Relaxed structures from a DFT study of Cu substituting for Ti at the Σ5 (310)[001] symmetric tilt grain boundary in rock-salt TiN

They can include metastable forms and reference structures, such as a clean host or a free molecule. Learned potentials proposed many of the starting structures, and made any amorphous part.

A slab (CuN76Ti75), relaxed in r2SCAN with the first 16 atoms held:
152
Lattice="4.2322 6.6917 0 -4.2322 6.6917 0 0 0 38.44" pbc="T T F"
N 0.003 0.915 18.042
N 0.003 7.607 18.042
Ti -2.112 7.458 18.194
Ti 2.12 7.458 18.194
Ti 0.003 2.938 18.519
Ti 0.003 9.629 18.519
N -2.112 9.674 18.563
N 2.12 9.674 18.563
Ti 0.003 6.246 19.917
N -2.112 6.303 19.872
N 2.12 6.303 19.872
Ti 0.003 12.938 19.917
Ti -2.112 4.098 20.27
Ti 2.12 4.098 20.27
N 0.003 4.231 20.405
N 0.003 10.923 20.405
N -2.112 7.201 6.502
N 2.12 7.201 6.502
Ti 0.004 0.57 6.669
Ti 0.004 7.262 6.669
N 0.004 2.412 7.159
N 0.004 9.104 7.159
Ti -2.112 9.063 7.353
Ti 2.12 9.063 7.353
N -2.112 4.345 7.851
N 2.12 4.345 7.851
Ti 0.004 4.264 7.983
Ti 0.004 10.955 7.983
Ti -2.112 6.264 8.376
Ti 2.12 6.264 8.376
N 0.004 6.374 8.445
N 0.004 13.065 8.445
Ti 0.004 1.684 9.226
N -2.112 8.384 9.197
Ti 0.004 8.375 9.226
N 2.12 8.384 9.197
N 0.004 3.707 9.876
N 0.004 10.399 9.876
Ti -2.112 3.731 9.96
Ti 2.12 3.731 9.96
N -2.112 5.727 10.499
N 2.12 5.727 10.499
Ti 0.004 5.755 10.46
Ti 0.004 12.446 10.461
N 0.004 1.024 11.226
Ti -2.112 7.701 11.181
N 0.004 7.716 11.226
Ti 2.12 7.701 11.181
Ti 0.004 3.046 11.861
N -2.113 9.719 11.891
Ti 0.004 9.738 11.861
N 2.12 9.719 11.891
Ti -2.113 5.042 12.544
N 0.004 5.045 12.532
Ti 2.12 5.042 12.544
N 0.004 11.737 12.532
Ti 0.003 0.348 13.23
Ti 0.004 7.039 13.23
N -2.113 7.064 13.181
N 2.12 7.064 13.181
N 0.004 2.361 13.886
Ti -2.113 9.079 13.856
N 0.003 9.052 13.886
Ti 2.12 9.079 13.856
Ti 0.004 4.336 14.578
N -2.113 4.368 14.557
N 2.12 4.368 14.557
Ti 0.003 11.027 14.578
Ti -2.113 6.408 15.169
N 0.004 6.386 15.192
Ti 2.12 6.408 15.169
N 0.004 13.078 15.192
Ti 0.003 1.701 15.904
N -2.113 8.387 15.916
Ti 0.004 8.393 15.904
N 2.12 8.387 15.917
Ti -2.113 3.708 16.632
N 0.004 3.699 16.632
Ti 2.12 3.708 16.632
N 0.004 10.391 16.632
N -2.113 5.725 17.108
N 2.12 5.725 17.108
Ti 0.004 5.761 17.063
Ti 0.003 12.453 17.063
N -2.112 9.035 21.318
N 2.12 9.034 21.326
Ti 0.001 2.38 21.376
Ti 0.006 9.072 21.375
N 0.002 0.32 21.803
Ti -2.112 7.025 21.82
N 0.005 7.011 21.803
Ti 2.12 7.024 21.805
N -2.112 5.001 22.515
Ti 0.006 5.01 22.528
N 2.12 5.005 22.518
Ti 0.001 11.701 22.528
N 0.005 3.006 23.247
N 0.002 9.698 23.247
Ti -2.112 9.714 23.257
Ti 2.12 9.717 23.274
Ti 0.001 0.951 23.854
Ti 0.006 7.642 23.854
N -2.112 7.671 23.863
N 2.12 7.678 23.885
Ti -2.112 5.687 24.582
N 0.004 5.671 24.554
Ti 2.12 5.699 24.589
N 0.004 12.363 24.554
Ti 0.01 3.658 25.214
Ti -0.002 10.35 25.214
N -2.112 3.689 25.259
N 2.12 3.686 25.251
Ti -2.112 8.345 25.846
N 0.003 1.663 25.899
N 0.005 8.355 25.899
Ti 2.12 8.371 25.9
N 2.12 6.347 26.553
N -2.112 6.352 26.569
Ti 0.001 6.367 26.579
Ti 0.007 13.059 26.579
N 0.005 4.341 27.209
N 0.002 11.033 27.209
Ti -2.112 4.314 27.26
Ti 2.12 4.293 27.303
N -2.112 9.023 27.848
N 2.12 9.048 27.943
Ti 0.036 2.399 28.005
Ti -0.028 9.09 28.005
Ti -2.112 7.135 28.505
Ti 2.12 7.069 28.476
N 0.011 0.333 28.576
N -0.003 7.025 28.576
N -2.112 5.006 29.233
Ti 0.056 4.951 29.213
N 2.12 5.071 29.216
Ti -0.048 11.642 29.213
N -0.045 3.01 29.973
N 0.053 9.701 29.973
Ti 2.12 9.537 30.055
Ti 0.019 0.897 30.478
Ti -0.011 7.588 30.478
N -2.112 7.529 30.557
N 2.12 7.644 30.593
Ti -2.112 5.609 31.068
Ti 2.12 5.631 31.099
N 0 5.691 31.228
N 0.008 12.383 31.228
Cu -2.112 8.942 31.678
Ti -0.002 3.843 31.766
Ti 0.01 10.535 31.766
N -2.112 3.776 31.92
N 2.12 3.976 32.207

A slab (CuN76Ti75), relaxed in r2SCAN with the first 16 atoms held:
152
Lattice="4.2322 6.6917 0 -4.2322 6.6917 0 0 0 38.44" pbc="T T F"
N 0.003 0.915 18.042
N 0.003 7.607 18.042
Ti -2.112 7.458 18.194
Ti 2.12 7.458 18.194
Ti 0.003 2.938 18.519
Ti 0.003 9.629 18.519
N -2.112 9.674 18.563
N 2.12 9.674 18.563
Ti 0.003 6.246 19.917
N -2.112 6.303 19.872
N 2.12 6.303 19.872
Ti 0.003 12.938 19.917
Ti -2.112 4.098 20.27
Ti 2.12 4.098 20.27
N 0.003 4.231 20.405
N 0.003 10.923 20.405
N -2.112 7.2 6.503
N 2.12 7.2 6.503
Ti 0.004 0.57 6.669
Ti 0.004 7.261 6.669
N 0.004 2.412 7.159
N 0.004 9.103 7.159
Ti -2.112 9.062 7.353
Ti 2.12 9.062 7.353
N -2.112 4.345 7.851
N 2.12 4.345 7.851
Ti 0.004 4.263 7.983
Ti 0.004 10.955 7.983
Ti -2.112 6.263 8.376
Ti 2.12 6.263 8.376
N 0.004 6.373 8.446
N 0.004 13.065 8.446
Ti 0.004 1.683 9.226
N -2.112 8.384 9.197
Ti 0.004 8.375 9.226
N 2.12 8.384 9.197
N 0.004 3.706 9.876
N 0.004 10.398 9.876
Ti -2.112 3.73 9.96
Ti 2.12 3.731 9.96
N -2.112 5.726 10.499
N 2.12 5.726 10.499
Ti 0.004 5.754 10.461
Ti 0.004 12.446 10.461
N 0.004 1.024 11.226
Ti -2.112 7.7 11.181
N 0.004 7.715 11.226
Ti 2.12 7.7 11.181
Ti 0.004 3.046 11.861
N -2.112 9.719 11.891
Ti 0.004 9.738 11.861
N 2.12 9.719 11.891
Ti -2.112 5.041 12.544
N 0.004 5.045 12.533
Ti 2.12 5.041 12.544
N 0.004 11.736 12.532
Ti 0.004 0.347 13.23
Ti 0.004 7.039 13.23
N -2.113 7.064 13.181
N 2.12 7.064 13.181
N 0.004 2.36 13.886
Ti -2.113 9.078 13.857
N 0.004 9.052 13.886
Ti 2.12 9.078 13.857
Ti 0.004 4.335 14.578
N -2.113 4.368 14.557
N 2.12 4.368 14.557
Ti 0.004 11.027 14.578
Ti -2.112 6.408 15.169
N 0.004 6.385 15.193
Ti 2.119 6.408 15.169
N 0.004 13.077 15.193
Ti 0.004 1.701 15.904
N -2.113 8.387 15.917
Ti 0.003 8.393 15.903
N 2.12 8.387 15.917
Ti -2.113 3.708 16.633
N 0.004 3.7 16.632
Ti 2.12 3.708 16.633
N 0.003 10.392 16.632
N -2.113 5.725 17.108
N 2.12 5.725 17.108
Ti 0.004 5.762 17.063
Ti 0.004 12.453 17.062
N -2.112 9.035 21.325
N 2.119 9.035 21.325
Ti 0.003 2.383 21.378
Ti 0.003 9.074 21.377
N 0.003 0.323 21.805
Ti -2.11 7.025 21.798
N 0.003 7.013 21.806
Ti 2.117 7.025 21.798
N -2.112 5.006 22.516
Ti 0.003 5.015 22.538
N 2.118 5.006 22.516
Ti 0.003 11.707 22.535
N 0.003 3.013 23.249
N 0.003 9.701 23.249
Ti -2.116 9.713 23.267
Ti 2.122 9.713 23.267
Ti 0.003 0.967 23.856
N -2.113 7.684 23.886
Ti 0.003 7.652 23.852
N 2.119 7.684 23.886
N 0.003 12.358 24.519
Ti -2.116 5.705 24.582
N 0.003 5.677 24.552
Ti 2.122 5.705 24.582
Ti 0.003 3.663 25.215
Ti 0.003 10.345 25.225
N -2.111 3.687 25.259
N 2.117 3.687 25.259
N 0.003 1.669 25.9
Ti -2.11 8.357 25.912
N 0.003 8.358 25.906
Ti 2.116 8.357 25.912
Ti 0.003 13.027 26.511
N -2.115 6.349 26.551
N 2.121 6.349 26.551
Ti 0.003 6.366 26.577
N 0.003 4.337 27.213
N 0.003 11.032 27.212
Ti -2.097 4.35 27.27
Ti 2.103 4.35 27.27
Ti 0.003 2.372 28.01
N -2.115 9.048 27.952
N 2.121 9.048 27.952
Ti 0.003 9.071 27.99
N 0.003 0.324 28.492
Ti -2.198 7.044 28.487
Ti 2.204 7.044 28.487
N 0.003 7.045 28.561
N -2.115 5.031 29.241
N 2.121 5.031 29.241
Ti 0.003 5.052 29.202
Ti 0.003 11.737 29.187
N 0.003 3.054 29.973
N 0.003 9.703 30
Ti -2.095 9.522 30.075
Ti 2.101 9.522 30.075
Ti 0.003 7.567 30.468
N -2.091 7.663 30.575
N 2.097 7.663 30.575
Cu 0.005 0.92 30.774
Ti -2.091 5.688 31.075
Ti 2.097 5.688 31.075
N 0.003 12.336 31.247
N 0.003 5.74 31.285
Ti 0.003 3.874 31.734
Ti 0.003 10.557 31.782
N -2.116 3.812 31.917
N 2.122 3.812 31.917
